Simulation summary

RPBE on r2SCAN+rVV10 geometries run on one Ta atom on free-standing 1L 1H-MoS2 with a 21.8°-misoriented 5-7 tilt boundary with Mo-Mo bonds (remark: not checked against measurements; leaving the opening costs more) finished: activation energy for penetration of the sheet from the site where it lands = 1.09 eV, through-plane migration barrier across the sheet from the deepest site = 1.01 eV
rev-vdW-DF2 on r2SCAN+rVV10 geometries run on one Cu adatom on free-standing monolayer 1T-PtSe2 with one Pt vacancy (remark: not checked against measurements; may not be converged; a trap on the path costs more to leave; from below, a trap on the path costs more to leave; leaving the opening costs more; this method shows no barrier at that structure) finished: through-sheet diffusion barrier from above, starting at the landing site = -0.10 eV
RPBE on r2SCAN+rVV10 geometries run on one Zr atom on free-standing monolayer 1T-HfS2 with two S vacancies, one in each face and as close as they can be (remark: not checked against measurements; a trap on the path costs more to leave) finished: activation energy for penetration of the sheet from the site where it lands = 1.70 eV
RPBE on r2SCAN+rVV10 geometries run on lone molybdenum (Mo) atom on free-standing pristine graphene, lattice stretched 6% in both in-plane directions (remark: not checked against measurements; assumes that the spin changes freely) finished: activation energy for penetration of the sheet from the site where it lands = 4.25 eV
HSE06+rVV10 on r2SCAN+rVV10 geometries run on lone tantalum adatom on suspended monolayer 1H-WS2 with one oxygen dopant replacing an S atom of the upper face (remark: not checked against measurements; a trap on the path costs more to leave; from below, a trap on the path costs more to leave) finished: through-sheet diffusion barrier from above, starting at the landing site = 2.76 eV, energy barrier for penetration through the sheet from below, measured from the landing site = 1.40 eV
r2SCAN+rVV10 run on one Y atom on free-standing monolayer 1H-MoS2 with a 21.8° tilt boundary of pentagons and heptagons, with Mo-Mo bonds (remark: not checked against measurements) finished: activation energy for penetration of the sheet from the site where it lands = 4.26 eV
HSE06+rVV10 on r2SCAN+rVV10 geometries run on one Cu atom on free-standing monolayer 1H-MoS2 with one S vacancy in the upper face, at 6% biaxial tension (remark: not checked against measurements; from below, a trap on the path costs more to leave) finished: through-sheet diffusion barrier from above, starting at the landing site = 0.51 eV, energy barrier for penetration through the sheet from below, measured from the landing site = 0.05 eV
rev-vdW-DF2 on r2SCAN+rVV10 geometries run on one Zn atom on free-standing monolayer h-BN with a four-atom hole (one B and its three neighbours) (remark: not checked against measurements) finished: activation energy for penetration of the sheet from the site where it lands = 2.29 eV
HSE06+rVV10 on r2SCAN+rVV10 geometries run on one Cu atom on free-standing pristine graphene, at 6% biaxial tension (remark: not checked against measurements) finished: activation energy for penetration of the sheet from the site where it lands = 4.69 eV
HSE06+rVV10 on r2SCAN+rVV10 geometries run on individual Ir atom on a free-standing 1H-MoTe2 membrane with a single-atom Mo vacancy (remark: not checked against measurements; a trap on the path costs more to leave; leaving the opening costs more) finished: activation energy for penetration of the sheet from the site where it lands = 0.66 eV
rev-vdW-DF2 on r2SCAN+rVV10 geometries run on single Mn adatom on a free-standing pristine 1T-PtSe2 monolayer (remark: not checked against measurements; may not be converged; a trap on the path costs more to leave; assumes that the spin changes freely) finished: activation energy for penetration of the sheet from the site where it lands = 0.72 eV
r2SCAN+rVV10 run on single Y adatom on a free-standing pristine 1T-HfSe2 monolayer (remark: not checked against measurements; may not be converged; assumes that the spin changes freely) finished: activation energy for penetration of the sheet from the site where it lands = 2.87 eV
RPBE on r2SCAN+rVV10 geometries run on one Mo atom on free-standing monolayer 1H-MoS2 with Re in place of one Mo (remark: not checked against measurements; a trap on the path costs more to leave; assumes that the spin changes freely) finished: activation energy for penetration of the sheet from the site where it lands = 1.91 eV
HSE06+rVV10 on r2SCAN+rVV10 geometries run on Pd (single atom) / free-standing pristine 1L 1H-WSe2 (remark: not checked against measurements) finished: activation energy for penetration of the sheet from the site where it lands = 3.97 eV
r2SCAN+rVV10 run on lone ruthenium (Ru) atom on free-standing pristine graphene, lattice stretched 6% in both in-plane directions (remark: not checked against measurements) finished: activation energy for penetration of the sheet from the site where it lands = 3.36 eV
RPBE on r2SCAN+rVV10 geometries run on one Al atom on free-standing monolayer 1H-MoS2 with one S vacancy in the upper face, at 2% biaxial tension (remark: not checked against measurements; assumes that the spin changes freely) finished: through-sheet diffusion barrier from above, starting at the landing site = 3.23 eV, energy barrier for penetration through the sheet from below, measured from the landing site = 2.84 eV